DFT (r2SCAN) gives bromine substituting for tellurium (10-fold site) in In4PbTe3 (I4/mcm, No. 140) (x_Br = 16.7%) a unit-cell parameter a of 8.863 Å, a c-axis length of 12.76 Å, a mean dopant–neighbour distance over the 10 closest atoms of 3.527 Å and a relative change in mean atomic volume of -0.272 %. DFT (PBE) gives silver substituting for nickel in MnP-type NiSi (Pnma, No. 62) (1/16 substitution) a unit-cell parameter a of 5.204 Å, a unit-cell edge length b of 3.405 Å, a c-axis length of 5.652 Å, a mean dopant–neighbour distance over the 10 closest atoms of 2.603 Å and a relative change in mean atomic volume of 2.491 %.